Simulation summary

1. CuRhSe₄(100) (P2/m, No. 10), 4.8 Å film: r2SCAN electron work function 5.6 eV